{"formula": "TlRh2O4", "sg": "R-3m", "case": "no spin", "xc": "r2SCAN meta-GGA", "formation energy [eV/atom]": -0.89}
{"formula": "Rb2Bi2Hf3S10", "sg": "C2/m", "xc": "r2SCAN+rVV10", "formation energy [eV/atom]": -1.37}
{"formula": "Mg15Zn16Al2Si31P64", "sg": "C2", "xc": "LAK", "formation energy [eV/atom]": -0.48}
{"formula": "Li4RhH4", "sg": "I4/m", "xc": "DFT (PBEsol)", "formation energy [eV/atom]": -0.45}